When a surface Ir atom (bonded to 9 Ir, and to C of the adsorbate; 1.1 Å below the adsorbate-free surface's top heavy atom) beside reacted CH2 (split into CH (on Ir and O) and H (on Ir)) on Ir(111) with one fcc-bound O atom per four top-layer Ir atoms (2×2 periodicity) (coverage 0.98 per nm²) is calculated with RPBE ΔSCF on r2SCAN+rVV10 geometries (remark: other products may be lower), the Ir 4f7/2 BE (vs. E_F, one-point calibration to experiment) is 60.76 eV and the Ir 4f7/2 binding energy shift relative to the substrate peak is -0.05 eV.